Formula; Case; Functional; Remark; Result
unmodified copper (100); ordered monolayer of the thiol C2H6S (R-SH → RS* + ½ H2, R = ethyl), surface density 5.26 molecules per nm², 2 in each cell; BEEF-vdW on rev-vdW-DF2 geometries; "not checked against measurements; without the metal adatoms that real thiolates bind"; ΔE_rxn per molecule (vs uncoated surface + gas, negative if favourable) -1.02 eV
(1̄11) face of bare monoclinic HfO₂; ordered monolayer of the alcohol C8H18O (R-OH → RO* + H*, R = octyl, H* on a surface anion), surface density 2.29 molecules per nm², 1 in each cell; rev-vdW-DF2; not checked against measurements; "ΔE_rxn per molecule (vs uncoated surface + gas, negative if favourable) -2.13 eV; grafting energy per unit area from the vapour onto the ungrafted surface (negative = favourable) -4.9 eV/nm²"